Computed values

| Compound | Space group | Method | Result |
|---|---|---|---|
| CeTh3O8 | R-3m, #166 | DFT (r2SCAN) | E_f -4.07 eV atom⁻¹ |
| FePd2Pt5 | I4/mmm, #139 | phonons alone in PBEsol, with the spins held in order, at 300 K | electron MFP for e-ph scattering ℓe-ph(300 K) 10.4 nm; ρph(300 K) 11.72 micro-ohm cm |